conversion of Ru(chd)(CO)₃* to co-adsorbed Ru(cyclo[CH₂CHCHCHCHCH])(CO)₃* and H* on Ru(0001) covered beforehand with 3.8 CO per nm², 1.59 nm² cell, chd: 1,3-cyclohexadiene by rev-vdW-DF2 (remark: this method missed its lab check on clean surfaces' barriers) → activation barrier from the adsorbed reactant 1.07 eV, energy of the transition state relative to the gas-phase reactant -2.70 eV
C(CH₃)(Si)CHCHCHCH ring adsorbed on the silicon-terminated (210) face of HfSi (axes ordered b < c < a) by r2SCAN+rVV10//rev-vdW-DF2 (remark: the same calculation in rev-vdW-DF2 missed its lab check; some starts fell apart, so it may be short-lived) → formation energy (against CH4(g), SiH4(g) and H2(g)) 6.64 eV
Si-I, pair made of bismuth on a lattice site and zinc on a lattice site, charge 0, spin 1/2, about Cs symmetry, nucleus: Si with 1 Zn at 2.33 Å and 3 Si at 2.33 to 2.35 Å, 4.03 Å from the atom with the most spin, mean of 2 alike by DD-PBE0 on HSE06 geometries (remark: probably depends on the cell's size) → net spin on the atom (in its Voronoi cell) 0.037 electrons
CHCHCHC adsorbed on tetragonal MoSi₂(110) with mixed Mo/Si termination by RPBE//rev-vdW-DF2 (remark: the same calculation in rev-vdW-DF2 missed its lab check) → formation energy (against CH4(g) and H2(g)) 5.29 eV
amorphous-phase In₂O₃, In atom (bonded to 6 O; to 5 O without the defect; 2.38 Å from the defect) at interstitial H (charge -1; as a hydroxyl; nearest metals In at 2.4 Å, In at 2.6 Å, In at 2.6 Å, In at 2.9 Å and In at 2.9 Å) by HSE06 on r2SCAN geometries (remark: such values missed their lab check, which had only other elements; a learned potential made the glass; it may ionize in a larger cell; metals trap two of the electrons, and in HSE06 such forms are almost never as stable as charge +1; includes a lasting rearrangement of the glass) → quadrupole coupling C_Q of ¹¹⁵In 309 MHz
amorphous In-Zn oxide (In:Zn = 5:1), In atom (bonded to 5 O; 2.85 Å from the defect) at interstitial H (charge +1; as a hydroxyl; nearest metals In at 2.5 Å, In at 2.6 Å, In at 2.7 Å, In at 2.8 Å and Zn at 2.9 Å) by LAK on r2SCAN geometries (remark: such values missed their lab check, which had only other elements; a learned potential made the glass) → quadrupole coupling C_Q of ¹¹⁵In 295 MHz
hydroxylated wurtzite ZnO(0001) with 5.6 bridging OH/nm², reaction O-SnCl3* + H2O → O-SnCl2(OH)* + HCl (co-reactant's ligand exchange; following O-H* + SnCl4 → O-SnCl3* + HCl; the grafted Sn is bonded to one O and one OH of the surface), A = 1.08 nm² per surface cell by r2SCAN+rVV10 (remark: the polar slab has an unscreened field) → length of the new Sn-O bond in the product 1.95 Å
Zr-doped 2H-MoS₂ (P63/mmc) with 2% of Mo sites substituted (3.7×10²⁰ cm⁻³), periodically doped bulk layered solid, neutral dopants, cell held at the pristine r2SCAN+rVV10 size and shape, no spin-orbit interaction by r2SCAN on r2SCAN+rVV10 geometries (remark: not checked against measurements; its carriers just fill a band of the ordered array, and might be free in a random alloy) → shift on doping of the lowest level into which the valence band edge splits -0.438 eV, spectral weight of the lowest level into which the valence band edge splits 11 %, shift on doping of the second-lowest level into which the valence band edge splits 0.083 eV, spectral weight of the second-lowest level into which the valence band edge splits 87 %
the reaction CH3OH* → CH3* + OH* on Rh(211) precovered with 1.7 hfac per nm², 1.78 nm² cell, hfac: hexafluoroacetylacetonate by RPBE//rev-vdW-DF2 (remark: the layer has a lower arrangement that the search missed; the search may have missed a lower arrangement of the layer; any barrier to entering the layer is left out) → energy of the transition state relative to the gas-phase reactant 1.09 eV
α-Al₂O₃, iridium interstitial, charge 0, spin 1/2, about C1 symmetry, nucleus: O with 4 Al at 1.91 to 2.04 Å and 1 Ir at 2.36 Å, 2.36 Å from the atom with the most spin by hybrid DFT (HSE06) (remark: this charge is never the stable one) → principal ¹⁷O hyperfine value (smallest in size) -59.5 MHz, principal ¹⁷O hyperfine value (middle in size) -59.6 MHz, principal ¹⁷O hyperfine value (largest in size) -89.1 MHz, core-polarization part of the isotropic ¹⁷O hyperfine coupling 6.99 MHz
OH-covered monoclinic HfO₂(1̄11) (2.3 terminal OH nm⁻², 2.3 bridging OH nm⁻²), band of the skeletal bend at Si bonded to two C, N and O (2 modes per cell) at the reacting site after the step O-H* + SiMe2(NMe2)2 → O-SiMe2(NMe2)* + HNMe2, in-plane cell area of 1.3 nm² by rev-vdW-DF2 (remark: not checked against measurements; the product may have lower forms; less sure, as it couples to atoms that were held) → infrared intensity (per cell, field normal to the surface) 1.5 km/mol
Ta [P4₂/mnm], hydrogen interstitial, energetically preferred site, H with 4 neighboring Ta by DFT (r2SCAN) → shortest H-Ta distance 1.94 Å, distance of H from the nearest ideal Ta site 1.89 Å
wurtzite Al₀.₆₇Sc₀.₃₃N(0001) thin-film capacitor with its top and bottom Mo(110) electrodes shorted together, 8 cation planes thick, ordered alloy with zigzag chains of the rarer cation, bcc Mo strained to fit the film, single domain, with Mg in place of all the outermost cations at its top interface, at the top electrode by PBEsol on r2SCAN+rVV10 geometries (remark: the same calculation in r2SCAN+rVV10 missed its lab check; an interface reacted; includes any change in the interface's bonding) → change in the electron barrier on polarization switching (pointing away from the electrode minus toward it) 0.55 eV
a-In-Zn-O (cation ratio In:Zn = 1:5), Zn atom (bonded to 4 O; to 5 O without the defect; 2.26 Å from the defect) at an O vacancy (charge +2; the missing O was bonded to 4 Zn; nearest metals Zn at 1.9 Å, Zn at 1.9 Å, Zn at 2.1 Å, Zn at 2.3 Å and Zn at 3.4 Å) by HSE06 on r2SCAN geometries (remark: such values missed their lab check; a learned potential made the glass; includes a lasting rearrangement of the glass) → quadrupole coupling C_Q of ⁶⁷Zn 37.4 MHz
reaction TaCpN* + H* → TaN* + CpH* on N-terminated ε-TaN(10-11) by r2SCAN+rVV10//rev-vdW-DF2 (remark: this method puts whole depositions too far uphill) → reaction energy (each species adsorbed separately) 1.31 eV
diamond(111), with one H on each top C atom, after replacing 9.1 H per nm² by F, reaction H(surface) + HF(g) → F(surface) + H2(g), surface area of 0.88 nm² per cell by rev-vdW-DF2//r2SCAN+rVV10 (remark: r2SCAN+rVV10 missed its lab check on metals) → mean reaction energy (from zero up to this coverage) 0.80 eV, mean reaction energy (from 4.6 per nm² up to this coverage) 0.96 eV
reaction 5 MoO2Cl2(g) + 31/2 SiH3N(CH3)2(g) → Mo5Si3(s) + 5/2 SiCl4(g) + 31/2 CH3NCH2(g) + 10 SiO(g) + 31 H2(g) by optB88-vdW//rev-vdW-DF2 (remark: this method missed its lab check, putting depositions too far uphill) → electronic reaction energy 28.15 eV, reaction free energy with each gas at 1 bar (200 °C) 1.19 eV, reaction free energy with each gas at 1 bar (300 °C) -3.60 eV, reaction free energy with each gas at 1 bar (400 °C) -8.43 eV
Mo(110) with one threefold-site O atom per two top-layer Mo atoms (2×1 periodicity), Si atom (in C8H21N2Si; bonded to H and 2 N, and to O of the surface) of reacted SiH2(NHtBu)2 (split into C8H21N2Si (on O) and H (on Mo)), areal coverage of 0.55 per square nanometer by RPBE ΔSCF on r2SCAN+rVV10 geometries (remark: not checked against measurements; other products may be lower) → core-level Si 2p3/2 binding-energy shift (relative to Si bonded to 2 H and 2 N in gaseous SiH2(NHtBu)2, after adding the adsorbate-free surface's work function) 0.46 eV
La_Hf in an amorphous-HfO₂ stack with TiN(001) electrodes on both sides, within the amorphous HfO₂ layer, d = 5.4 Å from the electrode's outermost plane, interface 1, 6 O neighbours, 8.6×10¹³ cm^-2 by hybrid DFT (HSE06) (remark: one site in one model) → charge state at the electrode's Fermi level -1 e, number of Bader electrons that the electrode gains from the defect -0.43, length of the La atom's shortest bond, to O 2.300 Å, Bader charge of the La atom 2.19 e
m-ZrO₂, pair made of chlorine at the oxygen position and silicon at the zirconium position, charge 0, spin 1/2, on the O site with 3 Zr at a mean 2.09 Å, about C1 symmetry, nucleus: Zr with 7 O at 2.07 to 2.27 Å, 3.18 Å from the atom with the most spin by hybrid DFT (HSE06) (remark: hardly checked against measurements for such a metal; this charge is never the stable one; the orbital term is left out, and may be large; the isotropic part lacks core polarization) → axial ⁹¹Zr hyperfine coupling b (A∥ = a + 2b) -7.20 MHz
2×1-reconstructed Ge(001), otherwise H-terminated, reaction SiHCl3(g) → SiHCl2* + Cl* (dissociative adsorption; SiHCl2 goes to the Ge atom and Cl to the Sn atom) at the two atoms of one dimer (bare Ge and bare Sn), A = 2.56 nm² per surface cell by rev-vdW-DF2//r2SCAN+rVV10 (remark: not checked against measurements) → adsorption energy before reaction (negative if bound) -0.40 eV, reaction energy (from the separated reactants to the product) -1.13 eV
amorphous In-Ga oxide (In:Ga = 1:2), O atom (bonded to 2 In and 2 Ga; 2.78 Å from the defect) at an O vacancy holding two H (charge +2; as one H on metal and a hydroxyl; the missing O was bonded to 3 Ga; nearest metals Ga at 2.0 Å, Ga at 2.1 Å, Ga at 2.3 Å, Ga at 2.8 Å and Ga at 3.1 Å) by DFT (r2SCAN) (remark: not checked against measurements; a learned potential made the glass; without the cell's charged background, about 0.2 eV higher per unit of positive charge; with the core hole its sign may differ) → initial-state O 1s binding-energy shift (relative to its element's mean in the defect-free film) 0.58 eV, initial-state O 1s binding-energy shift (relative to the same atom without the defect) 0.34 eV
the reaction CH2N* → HCN* + H* on Al/Cu-terminated θ-CuAl2(101) by optB88-vdW//rev-vdW-DF2 (remark: not checked against measurements) → reaction energy (each species adsorbed separately) 0.47 eV
a-Si₃N₄ with coverages of 4.3 nm⁻² for F and 4.3 nm⁻² for NH, etch step ClF3(g) → ClF2 (on a further N) + F (on the site's own Si), with none of the surface's bonds parted (the first reaction of ClF3 near the Si-N back bond of (*N)SiF3; once the site has reacted with 2 HF), one Si whose initial neighbour distances are F 1.57, F 1.58, F 1.58, N 1.67 Å, in a 1.16 nm² cell by transition-state theory on HSE06-D3(BJ)//r2SCAN+rVV10 (remark: r2SCAN+rVV10 missed its lab check on barriers; another bond may react more easily; its edge-sharing tetrahedra may be unusually reactive; one patch of a glass that a learned potential made; one site of one small amorphous model; the surface is metastable, as it has a lower form) → log10 of the rate constant of crossing the barrier in s⁻¹ (from the adsorbed state, 25 °C) 11.1, log10 of the rate constant of crossing the barrier in s⁻¹ (from the adsorbed state, 250 °C) 11.5, log10 of the rate constant of crossing the barrier in s⁻¹ (from the adsorbed state, 600 °C) 11.8